single Ni adatom at a square-microfacet (A-type) step on the Pd(111) surface by transition-state theory on PBEsol (remark: the same calculation in r2SCAN+rVV10 missed its lab check on barriers; only a scale, as the barrier is under 3 kT) -> rate per path of hopping on the terrace (400 °C) 2.5e+11 s⁻¹
Pt/Ir(111) (single adatom, B step, triangular microfacet) by transition-state theory on r2SCAN+rVV10 (remark: this method missed its lab check on barriers; the program warned about an electronic state) -> rate per path of hopping on the terrace (25 °C) 7.9e+06 s⁻¹, rate per path of hopping on the terrace (100 °C) 9.3e+07 s⁻¹, rate per path of hopping on the terrace (250 °C) 1.5e+09 s⁻¹, rate per path of hopping on the terrace (400 °C) 7.3e+09 s⁻¹
single Mg adatom at a square-microfacet (A-type) step on the Hf(0001) surface by transition-state theory on RPBE with PBEsol's prefactor (remark: the same calculation in r2SCAN+rVV10 missed its lab check on barriers; the slab's magnetism may be an artefact; only a scale, as the barrier is under 3 kT) -> rate per path of hopping on the terrace (100 °C) 1.9e+11 s⁻¹, rate per path of hopping on the terrace (250 °C) 4e+11 s⁻¹, rate per path of hopping on the terrace (400 °C) 6.2e+11 s⁻¹
Pt adatom at a close-packed Nb(110) step by transition-state theory on RPBE with PBEsol's prefactor (remark: the same calculation in r2SCAN+rVV10 missed its lab check on barriers; the slab's magnetism may be an artefact) -> rate per path of hopping on the terrace (25 °C) 2600 s⁻¹, rate per path of hopping on the terrace (100 °C) 140000 s⁻¹, rate per path of hopping on the terrace (250 °C) 1.4e+07 s⁻¹, rate per path of hopping on the terrace (400 °C) 1.7e+08 s⁻¹
Ni adatom at a close-packed W(110) step by transition-state theory on RPBE with r2SCAN+rVV10's prefactor (remark: the same calculation in r2SCAN+rVV10 missed its lab check on barriers) -> rate per path of hopping on the terrace (25 °C) 22000 s⁻¹, rate per path of hopping on the terrace (100 °C) 810000 s⁻¹, rate per path of hopping on the terrace (250 °C) 5.1e+07 s⁻¹, rate per path of hopping on the terrace (400 °C) 5.1e+08 s⁻¹
a single Cu adatom at a B step (with a triangular microfacet) of Re(0001) by transition-state theory on RPBE with r2SCAN+rVV10's prefactor (remark: the same calculation in r2SCAN+rVV10 missed its lab check on barriers; only a scale, as the barrier is under 3 kT) -> rate per path of hopping on the terrace (400 °C) 2.1e+11 s⁻¹
a single Ir adatom at an A step (with a square microfacet) of Ag(111) by transition-state theory on RPBE with r2SCAN+rVV10's prefactor (remark: the same calculation in r2SCAN+rVV10 missed its lab check on barriers; the adatom is metastable, as it's lower once it enters or rearranges the surface) -> rate per path of hopping on the terrace (25 °C) 8.1e+09 s⁻¹, rate per path of hopping on the terrace (100 °C) 2.3e+10 s⁻¹
Pt adatom at a close-packed Ta(110) step by transition-state theory on PBEsol (remark: the same calculation in r2SCAN+rVV10 missed its lab check on barriers) -> rate per path of hopping on the terrace (25 °C) 2.5 s⁻¹, rate per path of hopping on the terrace (100 °C) 550 s⁻¹, rate per path of hopping on the terrace (250 °C) 260000 s⁻¹, rate per path of hopping on the terrace (400 °C) 7.8e+06 s⁻¹